Computed values

PBE0 predicts that tetragonal Li2BrCl in P4/mmm, #123 has a theoretical bandgap energy of 7.7 eV.

AM05 gives the trigonal In2AsSb (11-20) surface in P3m1, #156 (8.9 Å thin film) (remark: doubtful: it includes the strain energy of another functional's geometry) a surface energy of 0.3 J m-2.

PET-MAD-S 1.6 (machine-learned potential) gives Rb-site Ba (17-fold site) in rhombohedral Sn2Au7Rb4 in R-3m, #166 (1 out of 8) an energy of substitution of -0.8 eV.

GGA-PBEsol gives the (11-20) surface of KCrS2 in R-3m (7.2 Å film) an ionization energy of 3.3 eV.

GGA-PBEsol predicts that the rock salt NaBr (001) surface (8.9 Å thin film) has a surface energy of 0.1 J m-2. When it is measured, the surface energy is 0.178 J/m² ((001) face, extrapolated to 0 K, cleavage or contact angle).

GGA-PBEsol gives the orthorhombic Cs3BrI2 (100) surface in Cmmm, #65 (15.7 Å thin film) an ionization energy of 4.8 eV.

GGA-PBEsol gives the monoclinic Al4N3F3 (100) surface in C2, #5 (12.2 Å thin film) a surface energy of 1.9 J m-2.

GGA-PBEsol predicts that Mn-site Cr (site 1 of 2) in rhombohedral SnPt2Mn2Sb in R3m, #160 (doped with 25% chromium) has an electronic density of states near the Fermi level (within about 0.4 eV) of 0.507 states/eV per atom, a near-EF spin polarization of 35.57 %, a net spin magnetic moment per cell of 13.82 μ_B and a largest local magnetic moment (spin contribution) of 3.677 μ_B.

MACE-MPA-0 (machine-learned potential) predicts that CoCu2 in C2/m (remark: without LO-TO splitting) has a highest optical phonon frequency at Γ of 247 cm^-1.

GGA-PBEsol predicts that a neutral Si vacancy (site 1 of 2) in CaZrCo4Si4 in C2/m (30-atom cell, from the pure elements) has a defect formation enthalpy ΔHf of 3.9 eV.

r²SCAN gives O-site P in rutile (TiO2) (1 out of 16) a lattice parameter a of 4.810 angstrom, a lattice constant c of 2.961 angstrom, an avg. dopant–NN distance (3 neighbors) of 2.389 angstrom and a volume change per atom of 9.265 %.

PET-OMAD-S (machine-learned potential) gives Ga-site Cd in B2 GaNi (1 out of 16) an energy of substitution of 0.8 eV.